Crystal	Symmetry	Case	Functional	Remark	Result
P21/m AuAl(010) with one adsorbed H atom per cell	-	160 Å² surface cell, cell with β = 92°	DFT (r2SCAN)	not checked against measurements; a wider cell would probably scatter more	share of surface-reflected electrons that conserve k∥ 0.88; probability of electron reflection into another band 0.23
4H-CSi	-	Fe at an interstitial site, 4H polytype, charge -1, spin 1/2, about C1 symmetry, nucleus: C with 4 Si at 1.78 to 1.94 Å and 1 Fe at 2.02 Å, 2.02 Å from the atom with the most spin	PBEsol on HSE06 geometries	-	A_iso(¹³C) -3.77 MHz; dipolar part of the ¹³C hyperfine interaction, (A∥ − A_iso)/2 3.31 MHz; ∫(ρ↑ − ρ↓) dV over the atom's Voronoi cell 0.019 electrons
InGaZnO4	P2/m	vacancy of O next to a vacancy of O, Ga and Zn ordered in rows, charge +2, on the O site with 1 Zn at 1.98 Å and 3 In at 2.15 to 2.17 Å, atom: O with 2 Ga at 1.89 to 1.93 Å and 2 Zn at 2.04 to 2.09 Å, 4.3 Å from the defect	r2SCAN ΔSCF	such values missed their lab check	O 1s core-level shift relative to the same site in the perfect crystal 0.97 eV; ΔE_B(O 1s) relative to the perfect-crystal O site average 1.24 eV; initial-state O 1s binding-energy shift with respect to the corresponding site in the pristine crystal 1.00 eV; final-state contribution to the O 1s core-level shift relative to the same site in the perfect crystal -0.03 eV
interstitial H near the interface of amorphous ZrO2 on amorphous SiO2	-	4.6 Å into the amorphous ZrO2 from interface 1, bonded to 1 O at charge +1, bonded to 3 Zr at charge -1	TASK	one site in one model; its depth differs with its charge; the same calculation in HSE06 missed its lab check	defect level (+1/-1) above E_V of a-ZrO2 3.46 eV
bare Ru(0001) slab	-	surface Ru atom (bonded to 9 Ru, and to O of the adsorbate; level with the adsorbate-free surface's top heavy atom; one of 2 alike) beside intact adsorbed benzaldehyde, coverage = 0.99/nm2	PBEsol ΔSCF on r2SCAN+rVV10 geometries	its lab check passed, but had no case like this	Ru 3d5/2 XPS peak position on a Fermi-referenced binding-energy scale calibrated with one measured line 279.72 eV; binding energy offset of the ruthenium 3d5/2 photoemission peak from the substrate's own peak -0.28 eV
gas-phase dissociation ScH(NHMe)2 → Sc(NHMe)2 + H	-	-	PBE0-D3(BJ)//ωB97X-D3(BJ)	not checked against measurements	ΔE_diss(0 K) 3.02 eV
a free-standing (001) film of 6 cation layers cut from θ (C2/m) Al2O3	-	indexed on a 11.8 × 2.9 × 5.6 Å cell, 2×1 cell, with 1 × (3 O replaced by 2 N) on each face per 34 Å² cell	LDA on r2SCAN+rVV10 geometries	not checked against measurements	surface energy σ (mean of both faces, relative to the crystal and free NH3 and H2O at 0 K) 4.7 J m-2; energy relative to the bulk α (corundum, R-3c) phase and free NH3 and H2O at 0 K 957.5 meV per cation; energy of the crystal that it was cut from relative to the bulk α (corundum, R-3c) phase 127.8 meV per cation; E_sub per 2 N replacing 3 O (bare film reference, NH3 source, H2O by-product, negative if favorable) 4.324 eV; absolute vacuum-level difference between the two surfaces 0.00 eV
reaction Al(CH3CH(CH2)CH3)Cl* → Al(CH3CH(CH2)CH3)* + Cl* on Al-terminated θ-CuAl2(001)	-	-	r2SCAN+rVV10//rev-vdW-DF2	the same calculation in rev-vdW-DF2 missed its lab check	intrinsic activation energy of the surface step, from the adsorbed reactant 0.44 eV
an adlayer of OH on Mo(111)	-	1.2 nm² cell	RPBE//rev-vdW-DF2	the surface itself rearranges; at best metastable in rev-vdW-DF2	E_f per adsorbate at 14.1 nm⁻² (average, referenced to H2O(g) and H2(g)) -0.56 eV
the gas-phase ligand exchange SiCl(CH3)3 + SiH3N(CH3)2 → Si(CH3)3(N(CH3)2) + SiH3Cl	-	-	r2SCAN-D4//ωB97X-D3(BJ)	not checked against measurements	enthalpic barrier at 298 K from infinitely separated reactants along the singlet reaction path 113.9 kJ mol⁻¹
gas-phase dissociative electron attachment e⁻ + ZrCpCl2 → ZrCl2 + Cp⁻	-	-	B2GP-PLYP-D3(BJ)//ωB97X-D3(BJ)	not checked against measurements	thermochemical reaction threshold ΔE(0 K) 3.10 eV
cubic Cu	Fm-3m, cubic	B-O interstitial pair, cell with 108 lattice sites, solute–solute distance 3.86 Å, 1 bridging host atom, B 6-fold and O 6-fold coordinated to Cu	DFT (r2SCAN)	not checked against measurements; the lone B has another site of nearly the same energy	binding energy E_b (positive values indicate an attractive interaction) 0.139 eV